Computed values

BaCo4Pt2 [P-3] by r2SCAN → cell volume per atom 17.4 Å^3/atom
Sn2GeO4 [P2/c] by r2SCAN+rVV10 → cell volume per atom 15.0 Å^3/atom
Ga5Ge2Bi [P1] by r2SCAN → cell volume per atom 23.8 Å^3/atom
Ti5SiSb2 [Pnma] by r2SCAN → cell volume per atom 17.7 Å^3/atom